Calculations on CH3CH(CH3)N on Cu(111) with rev-vdW-DF2 yield a shortest N–Cu bond length between adsorbate and surface of 1.92 angstrom, a C-C bond length of the adsorbed species of 1.53 angstrom and a d_C–N of the adsorbed species of 1.46 angstrom.
With RPBE, we obtain for Ge at the coincidence interface of Cu(111) with β-Si3N4(0001) (one solute atom per 0.50 nm², matched at 9:1 surface cells, rotated by 0°, Si3N4 strained by -0.3% and -0.3%) (remark: the same calculation in r2SCAN missed its lab check; an idealized interface, with no sites tried inside the Si3N4; the conductor would break within itself first; the fracture surfaces are metastable) a free-surface minus interface segregation energy per solute atom (Rice-Wang, negative = embrittling), with the solute on the Cu fracture surface of -0.41 eV.
Calculations on an interstitial O at the 180° domain wall on (010) in polar orthorhombic (Pca21) Hf0.5Zr0.5O2 (with the tetragonal pattern kept and the polar layers in register, cations ordered in planes that alternate along c, charge -2, defect at (0, 0, 0.5) of the non-polar parent's cell, one defect per 53 Å² of wall, wall moving with oxygen staying in its cation tetrahedron) with r2SCAN on r2SCAN+rVV10 geometries (remark: not checked against measurements) yield a domain-wall propagation barrier in the absence of the defect, at equal wall area of 0.158 eV.
With DD-RSH-CAM, we obtain for a Ca-on-In substitution (Ca_In) in bixbyite In2O3 (24d site, 6-fold O coordination, mean distance 2.19 Å) (remark: this charge state isn't settled) a nearest-neighbor Ca-O distance (charge state +1) of 2.23 angstrom, a magnitude of the Ca displacement from its lattice site for defect charge +1 of 0.18 angstrom, a nearest-neighbor Ca-O distance (charge state -1) of 2.25 angstrom and a magnitude of the Ca displacement from its lattice site for defect charge -1 of 0.02 angstrom.